Computed values

binary-encounter-Bethe (BEB) theory on Hartree-Fock orbitals with an ωB97M-V threshold run on gaseous RuF5, name: ruthenium pentafluoride (remark: not checked against measurements; its ionization threshold is unsure) finished: kiz (Maxwellian, Te = 2 eV) = 8.1e-18 m³/s, kiz (Maxwellian, Te = 3 eV) = 1.7e-16 m³/s, kiz (Maxwellian, Te = 5 eV) = 2.5e-15 m³/s, kiz (Maxwellian, Te = 10 eV) = 2.5e-14 m³/s
binary-encounter-Bethe (BEB) theory on Hartree-Fock orbitals with an ωB97M-V threshold run on gaseous Mg(vinyl)2, name: divinylmagnesium (remark: not checked against measurements) finished: kiz (Maxwellian, Te = 2 eV) = 6.6e-16 m³/s
binary-encounter-Bethe (BEB) theory on Hartree-Fock orbitals with an ωB97M-V threshold run on gaseous MgCp(iPr), name: (cyclopentadienyl)(isopropyl)magnesium (remark: not checked against measurements) finished: kiz (Maxwellian, Te = 2 eV) = 1.1e-15 m³/s, kiz (Maxwellian, Te = 3 eV) = 6.7e-15 m³/s, kiz (Maxwellian, Te = 5 eV) = 3.6e-14 m³/s, kiz (Maxwellian, Te = 10 eV) = 1.7e-13 m³/s
binary-encounter-Bethe (BEB) theory on G0W0 levels//ωB97X-D3(BJ) run on gaseous AlCl2(dmae), name: dichloro(2-dimethylaminoethoxo)aluminium (remark: not checked against measurements) finished: kiz (Maxwellian, Te = 2 eV) = 4.2e-16 m³/s, kiz (Maxwellian, Te = 3 eV) = 4e-15 m³/s, kiz (Maxwellian, Te = 5 eV) = 2.9e-14 m³/s, kiz (Maxwellian, Te = 10 eV) = 1.6e-13 m³/s
binary-encounter-Bethe (BEB) theory on G0W0 levels//ωB97X-D3(BJ) run on gaseous SiCl2(PMe3), name: dichloro(trimethylphosphine)silicon (remark: not checked against measurements) finished: kiz (Maxwellian, Te = 2 eV) = 1.1e-15 m³/s, kiz (Maxwellian, Te = 3 eV) = 7.1e-15 m³/s, kiz (Maxwellian, Te = 5 eV) = 4e-14 m³/s, kiz (Maxwellian, Te = 10 eV) = 1.9e-13 m³/s
binary-encounter-Bethe (BEB) theory on G0W0 levels//ωB97X-D3(BJ) run on gaseous SbH2(NEt2), name: (diethylamido)dihydridoantimony (remark: not checked against measurements) finished: kiz (Maxwellian, Te = 2 eV) = 7.2e-16 m³/s, kiz (Maxwellian, Te = 3 eV) = 5.1e-15 m³/s, kiz (Maxwellian, Te = 5 eV) = 3.1e-14 m³/s, kiz (Maxwellian, Te = 10 eV) = 1.5e-13 m³/s
binary-encounter-Bethe (BEB) theory on G0W0 levels//ωB97X-D3(BJ) run on gaseous SF6, name: sulfur hexafluoride (remark: not checked against measurements) finished: kiz (Maxwellian, Te = 2 eV) = 9.9e-18 m³/s, kiz (Maxwellian, Te = 3 eV) = 2.2e-16 m³/s, kiz (Maxwellian, Te = 5 eV) = 3.3e-15 m³/s, kiz (Maxwellian, Te = 10 eV) = 3.1e-14 m³/s
binary-encounter-Bethe (BEB) theory on G0W0 levels//ωB97X-D3(BJ) run on gaseous iPr-amd, name: the neutral radical of the N,N'-diisopropylacetamidinato ligand (remark: not checked against measurements) finished: kiz (Maxwellian, Te = 2 eV) = 5.4e-16 m³/s, kiz (Maxwellian, Te = 3 eV) = 4.7e-15 m³/s, kiz (Maxwellian, Te = 5 eV) = 3.3e-14 m³/s, kiz (Maxwellian, Te = 10 eV) = 1.8e-13 m³/s
binary-encounter-Bethe (BEB) theory on G0W0 levels//ωB97X-D3(BJ) run on gaseous TeO2(OH), name: hydroxodioxotellurium (remark: not checked against measurements) finished: kiz (Maxwellian, Te = 2 eV) = 1.3e-16 m³/s, kiz (Maxwellian, Te = 3 eV) = 1.3e-15 m³/s, kiz (Maxwellian, Te = 5 eV) = 9.9e-15 m³/s, kiz (Maxwellian, Te = 10 eV) = 5.6e-14 m³/s
binary-encounter-Bethe (BEB) theory on G0W0 levels//ωB97X-D3(BJ) run on gaseous Mo(CO)5(py), name: pentacarbonyl(pyridine)molybdenum (remark: not checked against measurements) finished: kiz (Maxwellian, Te = 2 eV) = 1.8e-15 m³/s, kiz (Maxwellian, Te = 3 eV) = 1e-14 m³/s, kiz (Maxwellian, Te = 5 eV) = 5.1e-14 m³/s, kiz (Maxwellian, Te = 10 eV) = 2.4e-13 m³/s
binary-encounter-Bethe (BEB) theory on G0W0 levels//ωB97X-D3(BJ) run on gaseous BMe2(AsH3), name: (arsine)dimethylboron (remark: not checked against measurements) finished: kiz (Maxwellian, Te = 2 eV) = 1.5e-15 m³/s, kiz (Maxwellian, Te = 3 eV) = 6.7e-15 m³/s, kiz (Maxwellian, Te = 5 eV) = 3e-14 m³/s, kiz (Maxwellian, Te = 10 eV) = 1.3e-13 m³/s
binary-encounter-Bethe (BEB) theory on G0W0 levels//ωB97X-D3(BJ) run on gaseous WCl2(NH2), name: amidodichlorotungsten (remark: not checked against measurements) finished: kiz (Maxwellian, Te = 2 eV) = 6.6e-16 m³/s, kiz (Maxwellian, Te = 3 eV) = 4.6e-15 m³/s, kiz (Maxwellian, Te = 5 eV) = 2.6e-14 m³/s, kiz (Maxwellian, Te = 10 eV) = 1.2e-13 m³/s
binary-encounter-Bethe (BEB) theory on G0W0 levels//ωB97X-D3(BJ) run on gaseous TiPh(OMe)3, name: trimethoxo(phenyl)titanium (remark: not checked against measurements) finished: kiz (Maxwellian, Te = 2 eV) = 1.1e-15 m³/s, kiz (Maxwellian, Te = 3 eV) = 8e-15 m³/s, kiz (Maxwellian, Te = 5 eV) = 4.8e-14 m³/s, kiz (Maxwellian, Te = 10 eV) = 2.4e-13 m³/s
binary-encounter-Bethe (BEB) theory on G0W0 levels//ωB97X-D3(BJ) run on gaseous RuCp(CO)2, name: dicarbonyl(cyclopentadienyl)ruthenium (remark: not checked against measurements) finished: kiz (Maxwellian, Te = 2 eV) = 1.1e-15 m³/s, kiz (Maxwellian, Te = 3 eV) = 6.9e-15 m³/s, kiz (Maxwellian, Te = 5 eV) = 3.7e-14 m³/s, kiz (Maxwellian, Te = 10 eV) = 1.7e-13 m³/s
binary-encounter-Bethe (BEB) theory on G0W0 levels//ωB97X-D3(BJ) run on gaseous Mo(NtBu)2Cl2, name: bis(tert-butylimido)dichloromolybdenum (remark: not checked against measurements) finished: kiz (Maxwellian, Te = 2 eV) = 8.4e-16 m³/s, kiz (Maxwellian, Te = 3 eV) = 7.3e-15 m³/s, kiz (Maxwellian, Te = 5 eV) = 5e-14 m³/s, kiz (Maxwellian, Te = 10 eV) = 2.7e-13 m³/s
binary-encounter-Bethe (BEB) theory on G0W0 levels//ωB97X-D3(BJ) run on gaseous GeF4(SMe2), name: (dimethyl sulfide)tetrafluorogermanium (remark: not checked against measurements) finished: kiz (Maxwellian, Te = 2 eV) = 1.3e-16 m³/s, kiz (Maxwellian, Te = 3 eV) = 1.5e-15 m³/s, kiz (Maxwellian, Te = 5 eV) = 1.3e-14 m³/s, kiz (Maxwellian, Te = 10 eV) = 8.6e-14 m³/s
binary-encounter-Bethe (BEB) theory on G0W0 levels//ωB97X-D3(BJ) run on gaseous MgCp2(NH3), name: amminebis(cyclopentadienyl)magnesium (remark: not checked against measurements) finished: kiz (Maxwellian, Te = 2 eV) = 2.1e-15 m³/s, kiz (Maxwellian, Te = 3 eV) = 1.2e-14 m³/s, kiz (Maxwellian, Te = 5 eV) = 5.8e-14 m³/s, kiz (Maxwellian, Te = 10 eV) = 2.5e-13 m³/s
binary-encounter-Bethe (BEB) theory on G0W0 levels//ωB97X-D3(BJ) run on gaseous Ge(SiH3)3, name: tris(silyl)germanium (remark: not checked against measurements) finished: kiz (Maxwellian, Te = 2 eV) = 9.2e-16 m³/s, kiz (Maxwellian, Te = 3 eV) = 6.3e-15 m³/s, kiz (Maxwellian, Te = 5 eV) = 3.5e-14 m³/s, kiz (Maxwellian, Te = 10 eV) = 1.6e-13 m³/s
binary-encounter-Bethe (BEB) theory on G0W0 levels//ωB97X-D3(BJ) run on gaseous Ti(NMe2)(OH)2, name: (dimethylamido)dihydroxotitanium (remark: not checked against measurements) finished: kiz (Maxwellian, Te = 2 eV) = 6.8e-16 m³/s, kiz (Maxwellian, Te = 3 eV) = 4.4e-15 m³/s, kiz (Maxwellian, Te = 5 eV) = 2.5e-14 m³/s, kiz (Maxwellian, Te = 10 eV) = 1.2e-13 m³/s
binary-encounter-Bethe (BEB) theory on G0W0 levels//ωB97X-D3(BJ) run on gaseous MoCl(CO)5, name: pentacarbonylchloromolybdenum (remark: not checked against measurements) finished: kiz (Maxwellian, Te = 2 eV) = 8.8e-16 m³/s, kiz (Maxwellian, Te = 3 eV) = 5.8e-15 m³/s, kiz (Maxwellian, Te = 5 eV) = 3.3e-14 m³/s, kiz (Maxwellian, Te = 10 eV) = 1.6e-13 m³/s
binary-encounter-Bethe (BEB) theory on G0W0 levels//ωB97X-D3(BJ) run on gaseous ZrH(iPr)3, name: hydridotriisopropylzirconium (remark: not checked against measurements) finished: kiz (Maxwellian, Te = 2 eV) = 1.6e-15 m³/s, kiz (Maxwellian, Te = 3 eV) = 1e-14 m³/s, kiz (Maxwellian, Te = 5 eV) = 5.7e-14 m³/s, kiz (Maxwellian, Te = 10 eV) = 2.6e-13 m³/s
binary-encounter-Bethe (BEB) theory on G0W0 levels//ωB97X-D3(BJ) run on gaseous CHClBrI, name: bromochloroiodomethane (remark: not checked against measurements) finished: kiz (Maxwellian, Te = 2 eV) = 5.4e-16 m³/s, kiz (Maxwellian, Te = 3 eV) = 4.3e-15 m³/s, kiz (Maxwellian, Te = 5 eV) = 2.6e-14 m³/s, kiz (Maxwellian, Te = 10 eV) = 1.2e-13 m³/s
binary-encounter-Bethe (BEB) theory on G0W0 levels//ωB97X-D3(BJ) run on gaseous Ga(NH2)2, name: diamidogallium (remark: not checked against measurements) finished: kiz (Maxwellian, Te = 2 eV) = 4.7e-16 m³/s, kiz (Maxwellian, Te = 3 eV) = 2.9e-15 m³/s, kiz (Maxwellian, Te = 5 eV) = 1.5e-14 m³/s, kiz (Maxwellian, Te = 10 eV) = 6.9e-14 m³/s
binary-encounter-Bethe (BEB) theory on G0W0 levels//ωB97X-D3(BJ) run on gaseous Fe(NO), name: nitrosyliron (remark: not checked against measurements; a ground state's spin is unsure; spin-contaminated) finished: kiz (Maxwellian, Te = 2 eV) = 6.2e-16 m³/s, kiz (Maxwellian, Te = 3 eV) = 3.2e-15 m³/s, kiz (Maxwellian, Te = 5 eV) = 1.4e-14 m³/s, kiz (Maxwellian, Te = 10 eV) = 5.8e-14 m³/s